First-principles data

With DFT-PBE, we obtain for cubic In4ZnCdO8 (F-43m) (+0.75% axial strain in the [001] direction) a volume of 13.9 Å³ per atom.